First-principles data

[PBEsol] Nb2TiVO8 [Imm2]: DOS near E_F (about ±0.4 eV) = 0.454 states/eV per atom, spin polarization near E_F = 50.48 %, Hill-averaged shear modulus G_H = 95.43 GPa, E_VRH = 249.2 GPa, maximum local spin moment = 1.545 μ_B, Poisson's ratio ν_H in the Hill approximation = 0.306
[PBEsol] Ir2ZnAl [P4/mmm], neutral aluminum-on-zinc antisite defect, 32-site supercell, all Δμ = 0 relative to the elemental phases: defect formation energy = -1.7 eV
[HSE06] K3Na3Bi2 [P3m1], (11-20) surface, 5.6 Å film: computed direct gap E_g,dir = 0.671 eV
[r2SCAN] Ta6Cr5Mn [Immm]: DOS near E_F (about ±0.4 eV) = 0.942 states/eV per atom
[HISS] Mn2Ga3 [P4/m], (1 0 0) facet, 9.0 Å slab (remark: doubtful: it includes the strain energy of another functional's geometry): surface energy = 0.8 J/m2
[HSE06] YCuZn [P-62m]: computed VBM–CBM gap = 0.0 eV
[PBEsol] NbCo2 [P6_3/mmc], (10-10) facet, 8.2 Å slab: DOS near E_F (about ±0.2 eV) = 1.480 states/eV per atom, spin polarization near E_F = 0.85 %, maximum local spin moment = 0.758 μ_B
[optB88-vdW] MgYSc [P4/nmm], (100) surface, 8.4 Å film: DOS near E_F (about ±0.2 eV) = 1.391 states/eV per atom
[r2SCAN] CuGe3As4 [Pmn2_1]: DOS near E_F (about ±0.4 eV) = 0.246 states/eV per atom
[HSE06] LiAg3Cl4 [I-42m]: heat of formation = -1.0 eV per atom
[LDA] CsIBr2 [R-3m], (10-10) facet, 7.4 Å slab (remark: doubtful: it includes the strain energy of another functional's geometry): surface energy = 0.1 J/m2
[HSE06] Ag2CdGeS4 [I-42m], neutral silver vacancy, 32-site supercell, all Δμ = 0 relative to the elemental phases (remark: doubtful: it includes the strain energy of another functional's geometry): defect formation energy = 1.6 eV